Simulation summary

When Zr5Zn (P-62m) is calculated with r2SCAN+SOC, the average DOS within approximately ±0.2 eV of the Fermi level is 0.847 states/eV per atom.
When ZrNbSiC (P6_3mc) is calculated with r2SCAN-L, the average DOS within approximately ±0.2 eV of the Fermi level is 0.573 states/eV per atom.
When SrRuP (P4/nmm) (biaxially strained by -0.8% in the (001) plane) is calculated with HSE06, the average DOS within approximately ±0.2 eV of the Fermi level is 0.430 states/eV per atom, the strain energy is 2.042 meV atom⁻¹ and the average in-plane stress (σxx + σyy)/2 (tensile > 0) is -1.645 GPa.
We ran r2SCAN+SOC on Ca2RhPdGa (Imm2) and found that its average DOS within approximately ±0.2 eV of the Fermi level is 0.416 states/eV per atom.
When Ru4RhAl5 (P4/m) is calculated with PBEsol, the average DOS within approximately ±0.2 eV of the Fermi level is 0.686 states/eV per atom, the shear modulus (VRH average) is 114.7 GPa, the VRH-averaged elastic modulus E is 292.9 GPa, the C11 is 366.5 GPa, the C12 is 133.5 GPa and the C13 is 155.7 GPa.
When Cu (Fm-3m) (+2% uniaxial strain along [110], other dimensions held) is calculated with HSE06, the average DOS within approximately ±0.2 eV of the Fermi level is 0.227 states/eV per atom and the mean Fermi velocity ⟨vF⟩ is 14.46 10⁵ m/s.
When HfZr2Pt3Sn3 (Amm2) is calculated with PBEsol, the average DOS within approximately ±0.2 eV of the Fermi level is 0.524 states/eV per atom.
We ran HSE06 on Ba2Au2SnSbGe4 (Amm2) and found that its average DOS within approximately ±0.2 eV of the Fermi level is 0.261 states/eV per atom.
When NbMn4Cd (F-43m) is calculated with rSCAN, the average DOS within approximately ±0.2 eV of the Fermi level is 0.509 states/eV per atom, the near-EF spin polarization is 5.20 % and the maximum atom-resolved spin moment is 3.707 μB.
When Ca3AlN3 (P4/mmm) (under uniaxial strain of +2% in the [001] direction) is calculated with r2SCAN, the average DOS within approximately ±0.2 eV of the Fermi level is 0.249 states/eV per atom, the strain energy is 2.442 meV atom⁻¹ and the σ_uniaxial (tensile > 0) is 2.366 GPa.
When CaZnGa2Al (I-4m2) (ε_biax = +3% in the (001) plane, all other strains zero) is calculated with r2SCAN, the average DOS within approximately ±0.2 eV of the Fermi level is 0.222 states/eV per atom, the strain energy is 15.77 meV atom⁻¹ and the average in-plane stress (σxx + σyy)/2 (tensile > 0) is 4.106 GPa.
When fluorite-type PtAl2 (Fm-3m) (under uniaxial strain of -2.4% in the [111] direction) is calculated with TPSS, the average DOS within approximately ±0.2 eV of the Fermi level is 0.390 states/eV per atom, the mean Fermi velocity ⟨vF⟩ is 9.952 10⁵ m/s, the strain energy is 3.490 meV atom⁻¹ and the σ_uniaxial (tensile > 0) is -2.581 GPa.
We ran rVV10 on VWS2Se2 (Cm) and found that its average DOS within approximately ±0.2 eV of the Fermi level is 0.567 states/eV per atom.
We ran HSE06 on TiNbN2 (I4_1/amd) and found that its average DOS within approximately ±0.2 eV of the Fermi level is 0.366 states/eV per atom.
We ran r2SCAN-L on Ru2Ga3 (I4/mmm) and found that its average DOS within approximately ±0.2 eV of the Fermi level is 0.435 states/eV per atom.
We ran optB86b-vdW on NiCuTe (F-43m) (-1% biaxial strain in the (001) plane) and found that its average DOS within approximately ±0.2 eV of the Fermi level is 0.523 states/eV per atom, its mean Fermi velocity ⟨vF⟩ is 5.820 10⁵ m/s, its strain energy is 1.070 meV atom⁻¹ and its average in-plane stress (σxx + σyy)/2 (tensile > 0) is -0.864 GPa.
When SiWCN (P3m1) is calculated with OFR2, the average DOS within approximately ±0.2 eV of the Fermi level is 0.643 states/eV per atom and the mean Fermi velocity ⟨vF⟩ is 2.687 10⁵ m/s.
We ran vdW-DF-cx on InB4N2As3 (R3m) and found that its average DOS within approximately ±0.2 eV of the Fermi level is 0.135 states/eV per atom.
We ran PBEsol+D3 on MgZnGaAl2 (I4mm) and found that its average DOS within approximately ±0.2 eV of the Fermi level is 0.227 states/eV per atom.
We ran PBEsol on SrRhSi (P4/nmm) and found that its average DOS within approximately ±0.2 eV of the Fermi level is 0.495 states/eV per atom, its shear modulus (VRH average) is 33.01 GPa, its VRH-averaged elastic modulus E is 77.51 GPa, its C11 is 137.9 GPa, its C12 is 50.91 GPa and its C13 is 19.81 GPa.
We ran r2SCAN+SOC on LiZrSe2 (P-3m1) (-0.75% uniaxial strain along [0001]) and found that its average DOS within approximately ±0.2 eV of the Fermi level is 0.409 states/eV per atom, its mean Fermi velocity ⟨vF⟩ is 5.130 10⁵ m/s, its strain energy is 0.311 meV atom⁻¹ and its σ_uniaxial (tensile > 0) is -0.663 GPa.
We ran r2SCAN+SOC on HfZr4 (Immm) (biaxially strained by +2% in the (010) plane) and found that its average DOS within approximately ±0.2 eV of the Fermi level is 0.835 states/eV per atom, its strain energy is 11.52 meV atom⁻¹ and its average in-plane stress (σxx + σyy)/2 (tensile > 0) is 3.817 GPa.
We ran AM05 on TiMo2AlN4 (P3m1) and found that its average DOS within approximately ±0.2 eV of the Fermi level is 0.419 states/eV per atom.
We ran LDA on ZrCu2Pb2 (I4/mmm) (constrained to the ZrCu2Ge2 lattice) and found that its average DOS within approximately ±0.2 eV of the Fermi level is 0.332 states/eV per atom.